Calculations on Pt$_{3}$S$_{4}$O$_{2}$ (R3) with r²SCAN+D3(BJ) (remark: doubtful) yield a mixing enthalpy with respect to P$\bar{3}$m1 PtO$_{2}$ and P$\bar{3}$m1 PtS$_{2}$ of 61.01 meV/atom.